{"formula": "trigonal SnRe2S5Te", "sg": "P3m1, No. 156", "xc": "DFT-LDA", "remark": "doubtful: it includes the strain energy of another functional's geometry", "formation energy from the elements [eV/atom]": -0.23}
{"formula": "hexagonal W3Pt2", "sg": "P63/mmc, No. 194", "xc": "rMS-RPBEl", "remark": "doubtful: it includes the strain energy of another functional's geometry", "formation energy from the elements [eV/atom]": 0.72}
{"formula": "triclinic Cu2HgSiS2TeSe", "sg": "P1, No. 1", "xc": "r2SCAN meta-GGA", "formation energy from the elements [eV/atom]": -0.35}
{"formula": "hexagonal Ge3Pb2C3", "sg": "P-6m2, No. 187", "xc": "r²SCAN+rVV10", "formation energy from the elements [eV/atom]": 2.05}